Simulation summary

Formula  Symmetry  System  Functional  Remark  Result
ordered GaSe₀.₆₂₅S₀.₃₇₅  P3m1  -  GW (G0W0 from PBEsol)  -  computed maximum gap around the Fermi energy 1.949 eV; computed energy gap between occupied and unoccupied states 1.949 eV
Tb₂Ba₃O₅Cl₂  I4/mmm  strontium substitutional on terbium (Sr_Tb), 1 in 4  HISS  doubtful  computed maximum gap around the Fermi energy 2.060 eV